LAK on r2SCAN geometries run on amorphous In-Ga-Zn oxide (In:Ga:Zn = 1:3:2), In atom (with a share of the trapped electrons; neighbours O at 2.15, 2.16 and 2.35 Å; nearest metal Ga at 2.74 Å; 1.79 Å from the defect) at an O vacancy (charge 0; the missing O was bonded to 1 In and 2 Ga; nearest metals Ga at 1.8 Å, In at 1.8 Å, Ga at 2.8 Å, Ga at 3.3 Å and Zn at 3.3 Å) (remark: such values missed their lab check, which had only other elements; a learned potential made the glass) finished: indium-115 quadrupolar coupling C_Q = 307 MHz, EFG tensor asymmetry = 0.75
HSE06 on r2SCAN geometries run on amorphous indium gallium zinc oxide with an atomic ratio of In:Ga:Zn = 4:1:1, In atom (bonded to 6 O; 3.00 Å from the defect) at an O vacancy holding two H (charge 0; as two H on metals; the missing O was bonded to 3 In; nearest metals In at 2.1 Å, In at 2.2 Å, In at 2.2 Å, In at 3.0 Å and In at 3.4 Å) (remark: such values missed their lab check, which had only other elements; a learned potential made the glass; the sign means little, as η is near 1) finished: indium-115 quadrupolar coupling C_Q = 211 MHz
r2SCAN run on amorphous indium gallium zinc oxide with an atomic ratio of In:Ga:Zn = 2:1:2, In atom (bonded to 5 O; 2.68 Å from the defect) at interstitial H (charge +1; as a hydroxyl; nearest metals Zn at 2.3 Å, Ga at 2.5 Å, Zn at 2.5 Å, In at 2.7 Å and Ga at 2.9 Å) (remark: such values missed their lab check, which had only other elements; a learned potential made the glass) finished: indium-115 quadrupolar coupling C_Q = -156 MHz, EFG tensor asymmetry = 0.79
r2SCAN with semicore states run on amorphous indium gallium zinc oxide with an atomic ratio of In:Ga:Zn = 2:3:1, In atom (bonded to 6 O at 2.12 to 2.30 Å), quenched sample no. 6, free of defects (remark: such values missed their lab check, which had only other elements; a learned potential made the glass) finished: indium-115 quadrupolar coupling C_Q = 173 MHz
LAK on r2SCAN geometries run on In-Zn-O in the amorphous phase (In:Zn at. ratio 1:1), In atom (bonded to 6 O at 2.13 to 2.29 Å), quenched sample no. 5, free of defects (remark: such values missed their lab check, which had only other elements; a learned potential made the glass; the sign means little, as η is near 1) finished: indium-115 quadrupolar coupling C_Q = 169 MHz
HSE06 on r2SCAN geometries run on amorphous In-Ga-Zn oxide (In:Ga:Zn = 10:1:1), In atom (bonded to 6 O; 3.84 Å from the defect) at an O vacancy holding one H (charge +1; as H on metal; the missing O was bonded to 3 In and 1 Zn; nearest metals In at 2.2 Å, In at 2.3 Å, Zn at 2.7 Å, In at 2.7 Å and Zn at 3.6 Å) (remark: such values missed their lab check, which had only other elements; a learned potential made the glass) finished: indium-115 quadrupolar coupling C_Q = -142 MHz
LAK on r2SCAN geometries run on amorphous indium gallium zinc oxide with an atomic ratio of In:Ga:Zn = 1:4:1, In atom (bonded to 5 O; 3.79 Å from the defect) at interstitial H (charge +1; as a hydroxyl; nearest metals Ga at 2.3 Å, Ga at 2.4 Å, Ga at 2.7 Å, Ga at 3.0 Å and Ga at 3.0 Å) (remark: such values missed their lab check, which had only other elements; a learned potential made the glass) finished: indium-115 quadrupolar coupling C_Q = 116 MHz
LAK on r2SCAN geometries run on amorphous indium gallium zinc oxide with an atomic ratio of In:Ga:Zn = 2:1:3, In atom (bonded to 5 O and 1 H; to 6 O without the defect; 1.93 Å from the defect) at an O vacancy holding two H (charge 0; as two H on metals; the missing O was bonded to 2 In and 2 Zn; nearest metals In at 2.2 Å, In at 2.2 Å, Zn at 2.4 Å, Zn at 3.1 Å and Zn at 3.1 Å) (remark: such values missed their lab check, which had only other elements; a learned potential made the glass) finished: indium-115 quadrupolar coupling C_Q = -120 MHz
r2SCAN run on amorphous InGaZnO4 (a-InGaZnO4), In atom (neighbours O at 2.00, 2.13 and 2.15 Å; H at 1.73 Å; nearest metal Zn at 3.29 Å; 1.73 Å from the defect) at an O vacancy with one H 3.5 Å away (charge -1; as H on metal; the missing O was bonded to 3 In and 1 Zn; the metals nearest to the vacant site are Zn at 1.5 Å, Zn at 1.7 Å, Zn at 1.8 Å, Zn at 2.4 Å and Zn at 3.2 Å) (remark: such values missed their lab check, which had only other elements; a learned potential made the glass; metals trap two of the electrons, and in HSE06 such forms are almost never as stable as charge +1; includes a lasting rearrangement of the glass) finished: indium-115 quadrupolar coupling C_Q = -414 MHz, EFG tensor asymmetry = 0.25
r2SCAN run on In-Ga-O in the amorphous phase (In:Ga at. ratio 2:1), In atom (with a share of the trapped electrons; neighbours O at 2.24, 2.24, 2.27, 2.35 and 2.36 Å; nearest metal In at 2.97 Å; 2.15 Å from the defect) at an O vacancy (charge 0; the missing O was bonded to 4 In; nearest metals In at 1.6 Å, In at 2.2 Å, In at 2.2 Å, In at 2.6 Å and In at 3.6 Å) (remark: such values missed their lab check, which had only other elements; a learned potential made the glass; the sign means little, as η is near 1) finished: indium-115 quadrupolar coupling C_Q = 25 MHz, EFG tensor asymmetry = 0.98
r2SCAN run on In-Ga-O in the amorphous phase (In:Ga at. ratio 3:1), In atom (bonded to 5 O; 3.75 Å from the defect) at interstitial H (charge -1; as a hydroxyl; nearest metals Ga at 2.7 Å, Ga at 2.7 Å, In at 2.8 Å, In at 2.8 Å and Ga at 3.2 Å) (remark: such values missed their lab check, which had only other elements; a learned potential made the glass; metals trap two of the electrons, and in HSE06 such forms are almost never as stable as charge +1; includes a lasting rearrangement of the glass; the sign means little, as η is near 1) finished: indium-115 quadrupolar coupling C_Q = 276 MHz, EFG tensor asymmetry = 0.98
LAK on r2SCAN geometries run on In-Zn-O in the amorphous phase (In:Zn at. ratio 5:1), In atom (bonded to 5 O; 3.66 Å from the defect) at an O vacancy (charge +2; the missing O was bonded to 3 In; nearest metals In at 2.3 Å, In at 2.5 Å, In at 2.8 Å, In at 3.2 Å and In at 3.2 Å) (remark: such values missed their lab check, which had only other elements; a learned potential made the glass) finished: indium-115 quadrupolar coupling C_Q = 212 MHz
LAK on r2SCAN geometries run on amorphous In2O3 (a-In2O3), In atom (bonded to 5 O; to 4 O without the defect; 3.61 Å from the defect) at interstitial H (charge -1; as a hydroxyl; nearest metals In at 2.6 Å, In at 2.7 Å, In at 2.8 Å, In at 3.5 Å and In at 3.6 Å) (remark: such values missed their lab check, which had only other elements; a learned potential made the glass; the structure isn't a minimum in HSE06; it may ionize in a larger cell; metals trap two of the electrons, and in HSE06 such forms are almost never as stable as charge +1; includes a lasting rearrangement of the glass) finished: indium-115 quadrupolar coupling C_Q = -200 MHz
HSE06 on r2SCAN geometries run on amorphous indium gallium zinc oxide with an atomic ratio of In:Ga:Zn = 5:1:6, In atom (bonded to 5 O; 3.17 Å from the defect) at interstitial H (charge -1; as a hydroxyl; nearest metals Zn at 2.2 Å, Zn at 2.4 Å, In at 2.5 Å, Zn at 2.7 Å and In at 2.7 Å) (remark: such values missed their lab check, which had only other elements; a learned potential made the glass; it may ionize in a larger cell; metals trap two of the electrons, and in HSE06 such forms are almost never as stable as charge +1) finished: indium-115 quadrupolar coupling C_Q = -247 MHz
LAK on r2SCAN geometries run on In-Zn-O in the amorphous phase (In:Zn at. ratio 2:1), In atom (bonded to 6 O; 3.86 Å from the defect) at interstitial H (charge -1; as a hydroxyl; nearest metals Zn at 2.5 Å, Zn at 2.6 Å, In at 2.7 Å, In at 2.8 Å and In at 2.9 Å) (remark: such values missed their lab check, which had only other elements; a learned potential made the glass; metals trap two of the electrons, and in HSE06 such forms are almost never as stable as charge +1; includes a lasting rearrangement of the glass) finished: indium-115 quadrupolar coupling C_Q = -195 MHz
LAK on r2SCAN geometries run on amorphous indium gallium zinc oxide with an atomic ratio of In:Ga:Zn = 1:2:1, In atom (bonded to 5 O and 1 H; to 5 O without the defect; 1.95 Å from the defect) at an O vacancy holding one H (charge -1; as H on metal; the missing O was bonded to 1 In and 2 Ga; nearest metals Ga at 1.9 Å, In at 2.0 Å, Ga at 2.5 Å, Zn at 2.7 Å and In at 3.1 Å) (remark: such values missed their lab check, which had only other elements; a learned potential made the glass; metals trap two of the electrons, and in HSE06 such forms are almost never as stable as charge +1; includes a lasting rearrangement of the glass) finished: indium-115 quadrupolar coupling C_Q = -241 MHz
r2SCAN with semicore states run on In-Ga-O in the amorphous phase (In:Ga at. ratio 1:1), In atom (bonded to 6 O at 2.10 to 2.37 Å), quenched sample no. 6, free of defects (remark: such values missed their lab check, which had only other elements; a learned potential made the glass) finished: indium-115 quadrupolar coupling C_Q = -207 MHz
LAK on r2SCAN geometries run on amorphous indium gallium zinc oxide with an atomic ratio of In:Ga:Zn = 3:2:1, In atom (bonded to 5 O; 2.64 Å from the defect) at interstitial H (charge -1; as a hydroxyl; nearest metals In at 2.6 Å, Ga at 2.6 Å, In at 2.6 Å, In at 2.6 Å and Ga at 2.9 Å) (remark: such values missed their lab check, which had only other elements; a learned potential made the glass; it may ionize in a larger cell; metals trap two of the electrons, and in HSE06 such forms are almost never as stable as charge +1) finished: indium-115 quadrupolar coupling C_Q = 171 MHz
LAK on r2SCAN geometries run on amorphous indium gallium zinc oxide with an atomic ratio of In:Ga:Zn = 1:1:4, In atom (bonded to 5 O; 2.90 Å from the defect) at interstitial H (charge -1; as H on metal; nearest metals Zn at 1.6 Å, Zn at 1.7 Å, In at 2.9 Å, In at 2.9 Å and Zn at 3.0 Å) (remark: such values missed their lab check, which had only other elements; a learned potential made the glass; usually not the lowest form at this charge) finished: indium-115 quadrupolar coupling C_Q = 198 MHz
r2SCAN run on amorphous indium gallium zinc oxide with an atomic ratio of In:Ga:Zn = 3:1:1, In atom (bonded to 6 O; 3.54 Å from the defect) (the lower in coupling of 2 such) at an O vacancy with one H 2.1 Å away (charge -1; as H on metal; the missing O was bonded to 1 In and 3 Zn; the metals nearest to the vacant site are Zn at 1.6 Å, Zn at 1.9 Å, In at 2.0 Å, Zn at 2.7 Å and Zn at 3.3 Å) (remark: such values missed their lab check, which had only other elements; a learned potential made the glass; it may ionize in a larger cell; metals trap two of the electrons, and in HSE06 such forms are almost never as stable as charge +1) finished: indium-115 quadrupolar coupling C_Q = 156 MHz, EFG tensor asymmetry = 0.35
r2SCAN with semicore states run on amorphous In-Ga oxide (In:Ga = 1:2), In atom (bonded to 6 O at 2.05 to 2.38 Å), defect-free, quenched sample 4 (remark: such values missed their lab check, which had only other elements; a learned potential made the glass) finished: indium-115 quadrupolar coupling C_Q = -211 MHz
r2SCAN run on amorphous indium gallium zinc oxide with an atomic ratio of In:Ga:Zn = 5:1:3, In atom (bonded to 5 O; 3.62 Å from the defect) at an O vacancy holding one H (charge +1; as H on metal; the missing O was bonded to 2 In and 2 Zn; nearest metals Zn at 1.9 Å, Zn at 2.0 Å, In at 2.2 Å, In at 2.4 Å and Ga at 3.3 Å) (remark: such values missed their lab check, which had only other elements; a learned potential made the glass) finished: indium-115 quadrupolar coupling C_Q = 244 MHz, EFG tensor asymmetry = 0.58
LAK on r2SCAN geometries run on amorphous indium gallium zinc oxide with an atomic ratio of In:Ga:Zn = 1:3:6, In atom (bonded to 5 O; 3.25 Å from the defect) at interstitial H (charge +1; as a hydroxyl; nearest metals Ga at 2.5 Å, Zn at 2.6 Å, In at 3.0 Å, Zn at 3.0 Å and Zn at 3.1 Å) (remark: such values missed their lab check, which had only other elements; a learned potential made the glass) finished: indium-115 quadrupolar coupling C_Q = 149 MHz
LAK on r2SCAN geometries run on amorphous In-Ga oxide (In:Ga = 1:5), In atom (bonded to 6 O at 2.10 to 2.31 Å), defect-free, quenched sample 6 (remark: such values missed their lab check, which had only other elements; a learned potential made the glass; the sign means little, as η is near 1) finished: indium-115 quadrupolar coupling C_Q = -154 MHz